HSE06 on r2SCAN geometries predicts that an O atom (bonded to 1 Ga and 2 Zn at 1.84 to 1.91 Å) (the lower in coupling of 2 such) in low-density a-InGaZnO4 model with ρ = 5.53 g·cm⁻³ (defect-free, quenched sample 3) (remark: such values missed their lab check; a learned potential made the glass) has a quadrupole coupling C_Q of ¹⁷O of 4.92 MHz.